Task: estimate the r2SCAN+rVV10 + transition-state theory with a kT/h prefactor result for a regular Si-O bond near the interface of amorphous SiO2 on amorphous InGaZnO4 (0.4 Å into the amorphous InGaZnO4 from interface 1, total charge 0, reaction: Si-O + H2 → Si-H + H-O) (remark: one path at one site in one model; not checked against measurements).
Answer: log10 of the ZPE-corrected forward rate constant in s⁻¹ at 125 °C -8.9, log10 of the ZPE-corrected forward rate constant in s⁻¹ at 400 °C 0.2, log10 kr (s⁻¹, ZPE-corrected, T = 125 °C) -8.6 and log10 kr (s⁻¹, ZPE-corrected, T = 400 °C) 0.4

Task: estimate the HISS + transition-state theory with a kT/h prefactor result for a Si dangling bond (backed by three C) near the interface of SiO2 on the polar faces of 4H-SiC (0.8 Å into the 4H-SiC from interface 1, the Si face, (0001), of 4H-SiC against SiO2, total charge 0, reaction: Si-Cl + H2O → Si-OH + HCl) (remark: one path at one site in one model; an end point may not be fully relaxed; not checked against measurements).
Answer: log10 of the ZPE-corrected forward rate constant in s⁻¹ at 125 °C -9.1, log10 of the ZPE-corrected forward rate constant in s⁻¹ at 400 °C 0.1, log10 kr (s⁻¹, ZPE-corrected, T = 125 °C) -14.3 and log10 kr (s⁻¹, ZPE-corrected, T = 400 °C) -3.0

Q: What does HISS + transition-state theory with a kT/h prefactor give for a silicon dangling bond back-bonded to three silicon atoms near the interface of SiO2 with Si(001) (0.7 Å into the Si from interface 2, total charge 0, reaction: Si• + H2 → Si-H + H) (remark: one path at one site in one model; the released atom ends up bonded, not free; an end point may not be fully relaxed; more than one step, with one saddle converged; the same calculation in HSE06 missed its lab check)?
A: The log10 of the ZPE-corrected forward rate constant in s⁻¹ at 125 °C is -0.1 and the log10 of the ZPE-corrected forward rate constant in s⁻¹ at 400 °C is 5.5.